Relaxed structures from a DFT study of the reaction AlH(CH3)2* → Al(CH3)2* + H* on Al/Ni-terminated NiAl(110) precovered with 3.7 (Cp) per nm²

They can include metastable forms and reference structures, such as a clean host or a free molecule. Learned potentials proposed many of the starting structures, and made any amorphous part.

A slab (Al56C30H30Ni56), relaxed in rev-vdW-DF2 with the first 56 atoms held:
172
Lattice="14.112 0 0 -4.704 11.6418 0 0 0 25" pbc="T T F"
Ni 0 0 6
Ni 7.056 0 6
Al 4.704 0.832 6
Al 11.76 0.832 6
Ni 2.352 1.663 6
Ni 9.408 1.663 6
Al 0 2.495 6
Al 7.056 2.495 6
Ni 4.704 3.326 6
Ni 11.76 3.326 6
Al 2.352 4.158 6
Al 9.408 4.158 6
Ni 0 4.989 6
Ni 7.056 4.989 6
Al -2.352 5.821 6
Al 4.704 5.821 6
Ni 2.352 6.652 6
Ni 9.408 6.652 6
Al 0 7.484 6
Al 7.056 7.484 6
Ni -2.352 8.316 6
Ni 4.704 8.316 6
Al 2.352 9.147 6
Al 9.408 9.147 6
Ni 0 9.979 6
Ni 7.056 9.979 6
Al -2.352 10.81 6
Al 4.704 10.81 6
Ni 3.528 0 8.037
Ni 10.584 0 8.037
Al 1.176 0.832 8.037
Al 8.232 0.832 8.037
Ni 5.88 1.663 8.037
Ni 12.936 1.663 8.037
Al 3.528 2.495 8.037
Al 10.584 2.495 8.037
Ni 1.176 3.326 8.037
Ni 8.232 3.326 8.037
Al -1.176 4.158 8.037
Al 5.88 4.158 8.037
Ni 3.528 4.989 8.037
Ni 10.584 4.989 8.037
Al 1.176 5.821 8.037
Al 8.232 5.821 8.037
Ni -1.176 6.652 8.037
Ni 5.88 6.652 8.037
Al 3.528 7.484 8.037
Al 10.584 7.484 8.037
Ni 1.176 8.316 8.037
Ni 8.232 8.316 8.037
Al -1.176 9.147 8.037
Al 5.88 9.147 8.037
Ni -3.528 9.979 8.037
Ni 3.528 9.979 8.037
Al 1.176 10.81 8.037
Al 8.232 10.81 8.037
Al 4.698 0.806 10.04
Al 11.771 0.828 10.015
Al 7.089 2.51 10.041
Al 4.718 5.83 10.015
Ni 9.417 6.631 10.016
Al 7.08 7.483 10.038
Al 9.415 9.129 10.012
Al 2.394 9.154 10.043
Ni 7.071 9.979 10.031
Ni 9.411 11.622 10.024
Ni 2.359 1.624 10.15
Ni 9.444 1.702 10.105
Al 0.01 2.473 10.057
Ni 4.721 3.324 10.064
Ni 11.735 3.299 10.065
Al 2.341 4.109 10.071
Al 9.388 4.151 10.057
Ni 0.023 4.953 10.143
Ni 7.056 4.985 10.082
Al -2.328 5.806 10.055
Ni 2.334 6.639 10.056
Al -0.023 7.433 10.058
Ni -2.339 8.29 10.101
Ni 0.009 9.96 10.072
Al -2.339 10.785 10.07
Al 4.702 10.814 10.05
Ni 2.36 11.621 10.051
Ni 4.73 8.33 10.153
Ni 10.634 0.023 11.899
Ni 12.89 1.623 11.943
Ni 5.904 1.663 11.881
Ni 10.573 4.948 11.922
Ni 3.573 5 11.895
Ni 5.898 6.676 11.928
Ni 1.198 8.303 11.859
Ni 8.274 8.319 11.95
Ni -3.579 9.911 11.939
Ni 1.124 3.273 12.048
Ni 8.246 3.344 12.04
Ni -1.159 11.635 12.009
Al 8.245 0.83 12.074
Al -1.224 4.124 12.147
Ni -1.203 6.617 12.075
Al 3.536 7.435 12.14
Al 10.542 7.435 12.136
Ni 3.576 9.987 12.079
Al 1.153 0.767 12.195
Al 3.553 2.496 12.208
Al 8.227 5.857 12.225
Al -1.142 9.131 12.186
Al 5.981 9.166 12.168
Al 1.193 10.788 12.182
Al 8.251 10.801 12.168
Al 5.875 4.199 12.252
Al 1.215 5.789 12.252
Al 10.604 2.425 12.559
H 3.401 0.183 13.766
H 8.342 3.041 13.831
H 0.953 3.446 13.826
H -1.264 7.064 13.898
C -0.652 10.905 13.922
C 1.671 2.579 13.987
C 7.707 3.942 14.052
C -0.652 6.152 14.117
C 4.085 9.833 14.212
C 3.293 8.645 14.297
H 5.796 2.829 14.438
H 3.492 3.822 14.402
H 1.297 7.196 14.367
H 2.214 8.675 14.399
C 5.46 9.421 14.389
H -2.325 9.501 14.426
H 5.936 0.325 14.524
C 3 2.853 14.508
C 0.753 6.265 14.478
C 4.154 7.527 14.482
C 5.489 8.02 14.532
C -1.254 9.711 14.486
H 3.727 10.826 14.477
H 0.197 0.995 14.616
C 6.359 3.756 14.553
H 6.285 10.102 14.591
C 0.629 11.058 14.572
C 1.209 1.395 14.671
C 10.561 2.457 14.741
C 8.24 5.091 14.735
H 9.272 5.436 14.678
H 3.852 6.5 14.678
H 6.379 7.417 14.676
H 12.815 2.434 14.812
H 10.355 3.529 14.828
H 11.883 4.784 14.901
C -1.185 5.081 14.892
C 11.883 1.942 15.07
C 9.624 1.53 15.368
H 8.544 1.669 15.428
C 3.278 1.896 15.511
C 6.124 4.746 15.532
C 1.011 5.306 15.486
C -0.378 9.212 15.481
C 0.754 10.034 15.538
C 2.195 1.009 15.6
C 7.27 5.55 15.643
C -0.166 4.58 15.725
C 11.742 0.76 15.771
C 10.345 0.521 15.976
H 1.962 5.152 15.992
H 12.553 0.122 16.127
H 4.186 1.849 16.112
H 5.215 4.848 16.125
H -0.565 8.344 16.111
H 1.586 9.919 16.231
H 2.13 0.154 16.271
H 7.399 6.382 16.333
H -0.273 3.762 16.436
H 5.221 11.326 16.533
